DFT results

Q: What does MS-B86bl give for Ti6InSn (space group No. 25) (superlattice, 1/1 stacking)?
A: The N(E) within ~0.4 eV of EF is 1.049 states/eV per atom.

Q: What does EV93 give for Ag4SbBi (space group F-43m)?
A: The N(E) within ~0.4 eV of EF is 0.377 states/eV per atom.

Q: What does DFT (LDA) give for PtRhIn4 (space group No. 123) (superlattice, 1/1 stacking)?
A: The N(E) within ~0.4 eV of EF is 0.462 states/eV per atom.

Q: What does DFT (LDA) give for Mg4ZnSiAl4 (space group No. 51) (superlattice, 2/2 stacking)?
A: The N(E) within ~0.4 eV of EF is 0.374 states/eV per atom.